Computed values

compound & space group & case & functional & remark & result \\
\hline
Ta2NbMo3 & P4/mmm & (110) surface, 9.0 Å film & DFT (r2SCAN) & - & work function 4.58 eV \\
Ag$_2$HgI$_4$(101) surface & I$\bar{4}$2m, #121 & 5.7 Å thick & GAM & doubtful: it includes the strain energy of another functional's geometry & γ$_{surf}$ 0.09 J/m2 \\
Sc$_6$Te$_3$SeS$_2$ & C2/m, #12 & - & r2SCAN+SOC & - & density of states N(E) averaged over approximately E$_F$ ± 0.4 eV 0.469 states/eV per atom \\
Co2FeAl & Fm-3m & Cd substituting for Al, 1 in 8 & DFT (r2SCAN) & - & density of states N(E) averaged over approximately E$_F$ ± 0.4 eV 0.473 states/eV per atom; near-E$_F$ spin polarization -24.11 %; largest local magnetic moment (spin contribution) 2.974 μB \\
betaII-Li$_2$FeSiO$_4$ & - & Cu on the Fe site (CuFe), 1 in every 4 substituted & SOGGA11 & - & total magnetization of the cell 13 μB; largest local magnetic moment (spin contribution) 3.697 μB \\
TaRh$_2$(001) surface & Cmcm, #63 & 3.9 Å thick & DFT (PBEsol) & - & work function 4.77 eV \\
SrCu$_2$As$_2$ & - & thin film exposing the (100) face, ≈11-Å-thick layer with the outermost Cu substituted by Ag, indices in the ordered crystal's lattice basis & DFT (r2SCAN) & - & density of states N(E) averaged over approximately E$_F$ ± 0.2 eV 0.314 states/eV per atom \\
Ta3Pt & Pm-3n & - & hybrid DFT (HSE06) & doubtful: it includes the strain energy of another functional's geometry & enthalpy of formation -0.51 eV/atom \\
Y3Au2Ge4 & C2/m & (010) surface, 4.4 Å film & DFT (PBEsol) & - & density of states N(E) averaged over approximately E$_F$ ± 0.2 eV 0.474 states/eV per atom \\
Zr2Ge & I4/mmm & (100) surface, 3.9 Å film & optPBE-vdW & doubtful: it includes the strain energy of another functional's geometry & γ$_{surf}$ 1.79 J/m2 \\
Ca3Mg8La & R3m & neutral Mg-on-La antisite, 48-atom cell & HISS & - & density of states N(E) averaged over approximately E$_F$ ± 0.4 eV 0.552 states/eV per atom \\
PdNi5Se8 & I-4m2 & neutral Ni vacancy (4-fold site), 28-atom cell & DFT (r2SCAN) & - & average nearest-neighbor outward relaxation at the defect site 0.090 angstrom; largest host-atom relaxation distance 0.092 angstrom \\